First-principles data

According to DFT-r2SCAN, La3Pt4Ge6 in P21/m has an E$_{f}$ of -1.02 eV/atom.
According to DFT-r2SCAN, orthorhombic La$_{3}$Pt$_{2}$Zn$_{2}$Ge$_{4}$ in Immm has an E$_{f}$ of -0.95 eV/atom.
According to DFT-r2SCAN, orthorhombic TlV$_{2}$O$_{4}$(IO$_{3}$)$_{3}$ in Ima2 has an E$_{f}$ of -1.15 eV/atom.
At the DFT-r2SCAN level, Pa2NpO6 in P-3m1 shows an E$_{f}$ of -3.86 eV/atom.